Simulation summary

We ran r2SCAN+rVV10 on La6As5Se in C2/m and found that its G is 44.3 GPa, its Young's modulus of elasticity is 110 GPa, its Poisson's ratio is 0.25, its ρ is 6.10 g/cm^3, its modulus of hydrostatic compression is 73.1 GPa and its Ranganathan–Ostoja-Starzewski anisotropy index is 0.96.

When LaCeCu2O2Se2 in P4mm is calculated with r2SCAN meta-GGA, the electric field gradient V_zz at La is 7.22 ×10²¹ V/m², the asymmetry parameter η of the La EFG tensor is 0.03, the magnitude of the La quadrupole coupling constant is 36.0 MHz, the highest nuclear quadrupole resonance frequency of lanthanum is 7.71 MHz, the electric field gradient V_zz at Cu is -0.31 ×10²¹ V/m² and the asymmetry parameter η of the Cu EFG tensor is 0.20.